{"formula": "the transition state of the gas-phase oxidative addition Mo(CH2CHCHCH2)2 + H2O → MoH(CH2CHCHCH2)2(OH)", "case": "triplet path", "xc": "ωB97X-D3(BJ)", "breaking O–H bond length [Å]": 1.66, "MBO of the breaking O–H bond": 0.26, "length of the developing molybdenum–oxygen bond [Å]": 2.09, "MBO(Mo···O) for the bond being formed": 0.63, "length of the developing molybdenum–hydrogen bond [Å]": 1.81, "MBO(Mo···H) for the bond being formed": 0.58}